First-principles data

| crystal | space group | system | functional | remark | work function [eV] |
|---|---|---|---|---|---|
| NpNi2Ge2 | I4/mmm | (100) surface, 8.0 Å film | r²SCAN | not the ground state | 4.1 |
| Ba3Pd3Cu | - | (001) film, about 15 Å thick (on the ordered crystal's own axes), with Zn for the outermost Pd | HSE06 | - | 2.7 |